Calculated properties

## 4H-silicon carbide, ruthenium substituting for carbon, 4H stacking, uncharged defect on the k site of the C sublattice, mean over directions
r2SCAN + T-matrix and Boltzmann transport results
remark: this method missed its lab check; rough, as it's largely extrapolated to long waves
kL (300 K, defect conc. 1e21 cm⁻³): 47.9 W m⁻¹ K⁻¹